| formula | space group | system | method | remark | result |
|---|---|---|---|---|---|
| tetragonal TaTi4N4 | I4/m | - | r2SCAN | - | DOS near EF (about ±0.2 eV) 0.393 states/eV per atom |
| tetragonal Al2CuSe4 | I-42m | (101) face, 19.1 Å film | PBEsol | - | DOS near EF (about ±0.2 eV) 0.613 states/eV per atom |
| CaBe2Ge2-type Pd2SrSb2 | - | - | PBEsol | - | DOS near EF (about ±0.2 eV) 0.459 states/eV per atom |
| monoclinic Sn2GaIn6 | C2/m | (100) face, 18.6 Å film | PBEsol | doubtful | DOS near EF (about ±0.2 eV) 0.473 states/eV per atom |
| YNiP2 | I-4m2 | (100) surface, 5.7 Å film | OFR2 | - | DOS near EF (about ±0.2 eV) 0.576 states/eV per atom |
| LaIrSbO | P4/nmm | (100) surface, 10.5 Å film | PBEsol | - | DOS near EF (about ±0.2 eV) 0.298 states/eV per atom |
| trigonal RuCrMo2N4 | P3m1 | (11-20) face, 7.0 Å film | MS-B86bl | - | DOS near EF (about ±0.2 eV) 0.565 states/eV per atom |
| tetragonal La2Mg3Sr | P4/mmm | (101) face, 15.1 Å film | r2SCAN | - | DOS near EF (about ±0.2 eV) 1.029 states/eV per atom |
| monoclinic Ga2Pt4Ca3 | C2/m | (110) face, 7.8 Å film | mTASK | doubtful | DOS near EF (about ±0.2 eV) 0.351 states/eV per atom |
| hexagonal ZnAuRh2Ba4 | P-6m2 | (11-20) face, 6.8 Å film | r2SCAN+rVV10 | doubtful | DOS near EF (about ±0.2 eV) 0.640 states/eV per atom |
| tetragonal Tb2O2Te | I4/mmm | - | PBEsol | - | DOS near EF (about ±0.2 eV) 3.238 states/eV per atom; DOS spin polarization near EF -100 %; maximum site-projected spin moment 5.788 μB |
| tetragonal Ag2SrGeSi | I4mm | (100) face, 6.6 Å film | LDA | - | DOS near EF (about ±0.2 eV) 0.403 states/eV per atom |